Simulation summary

| compound | symmetry | case | functional | remark | net spin moment of the cell [μB] | largest spin moment on one atom [μB] | interaction energy of the pair (negative for attraction) [eV] |
|---|---|---|---|---|---|---|---|
| In7RuSb8 | P-4m2 | far pair | PBEsol | doubtful | 0.498 | 0.092 | -0.165 |